DFT results

According to transition-state theory on rev-vdW-DF2//r2SCAN+rVV10, the reaction Si-H* + MoCl5 → Si-MoCl4* + HCl on Si(100)-(2×1) with H-Si-Si-H surface dimers (one H per dimer atom) (10 Pa gas pressure, 1.18 nm² cell) (remark: this method missed its lab check on sticking probabilities; with estimated vibrations) has a log₁₀ of the net reaction rate per surface site (s⁻¹) at 150 °C, side reactions ignored of -0.8, a log₁₀ of the net reaction rate per surface site (s⁻¹) at 250 °C, side reactions ignored of -0.7, a log₁₀ of the net reaction rate per surface site (s⁻¹) at 350 °C, side reactions ignored of -0.6 and a log₁₀ of the net reaction rate per surface site (s⁻¹) at 450 °C, side reactions ignored of -0.5.

According to transition-state theory on rev-vdW-DF2//r2SCAN+rVV10, the reaction C2H5O* + H2 → EtOH + H* at a full inhibitor layer of ethanol (bound by EtOH + OH* → C2H5O* + H2O; 5.6 per nm²) on OH-covered Cu₂O(100) (5.6 bridging OH per nm²), a model for native Cu oxide (10 Pa gas pressure, 1.43 nm² cell) (remark: r2SCAN+rVV10 missed its lab check on layers' densities and losses) has a log₁₀ of the net reaction rate per surface site (s⁻¹) at 150 °C, side reactions ignored of -11.6, a log₁₀ of the net reaction rate per surface site (s⁻¹) at 250 °C, side reactions ignored of -8.9, a log₁₀ of the net reaction rate per surface site (s⁻¹) at 350 °C, side reactions ignored of -7.0 and a log₁₀ of the net reaction rate per surface site (s⁻¹) at 450 °C, side reactions ignored of -5.6.

At the transition-state theory on HSE06-D3(BJ)//r2SCAN+rVV10 level, the reaction OH* + aniline → NHPh* + H2O on hydroxylated (1̄11) surface of monoclinic HfO₂ with terminal and bridging OH coverages of 2.3 and 2.3 nm⁻², respectively (10 Pa gas pressure, 1.31 nm² cell) (remark: r2SCAN+rVV10 missed its lab check on sticking probabilities; a lower path may exist; an unconfirmed saddle; with estimated vibrations) shows a log₁₀ of the net reaction rate per surface site (s⁻¹) at 150 °C, side reactions ignored of -3.2, a log₁₀ of the net reaction rate per surface site (s⁻¹) at 250 °C, side reactions ignored of 0.6, a log₁₀ of the net reaction rate per surface site (s⁻¹) at 350 °C, side reactions ignored of 2.5 and a log₁₀ of the net reaction rate per surface site (s⁻¹) at 450 °C, side reactions ignored of 2.5.

According to transition-state theory on optB88-vdW//r2SCAN+rVV10, the reaction O-H* + Ru(EtCp)2 → O-Ru(EtCp)* + EtCpH (Ru(EtCp)2 = bis(ethylcyclopentadienyl)ruthenium) at a full inhibitor layer of (diethylamino)trimethylsilane (bound by SiMe3(NEt2) + H* → SiC3H9* + C4H11N; 2.8 per nm²), less one molecule per cell, on amorphous SiO₂ surface with an OH density of 4.1 nm⁻² (10 Pa gas pressure, 1.45 nm² cell) (remark: not checked against measurements; one patch of a glass that a learned potential made; the slab has a lower form; with estimated vibrations) has a log₁₀ of the net reaction rate per surface site (s⁻¹) at 150 °C, side reactions ignored of -18.4, a log₁₀ of the net reaction rate per surface site (s⁻¹) at 250 °C, side reactions ignored of -15.5 and a log₁₀ of the net reaction rate per surface site (s⁻¹) at 350 °C, side reactions ignored of -13.5.